Calculated properties

Within r2SCAN meta-GGA, monoclinic Nb5Ta6 (C2/m, #12) (remark: metallic, and in good metals electrons carry most of the heat) is found to have a B/G ratio of 3.77, a longitudinal sound velocity of 4.45 km s⁻¹, a shear sound velocity of 1.97 km s⁻¹, a mean sound speed of 2.22 km s⁻¹, a characteristic Debye temperature Θ of 252 K and a minimal lattice thermal conductivity (k_min) of 0.68 W/(m·K).